Computed values

According to r2SCAN ΔSCF on r2SCAN+rVV10 geometries, a C atom (in a molecule with no bond to the surface; bonded to 3 H and O) of intact adsorbed MeOH on α-cristobalite SiO2(101) surface with 4.9 single silanol groups per nm² (adsorbate coverage of 0.61 per nm²) (remark: its lab check passed, but had no case like this) has a C 1s core-level binding energy (CLBE, from the surface's pre-adsorption vacuum level, aligned to one measured peak) of 292.70 eV.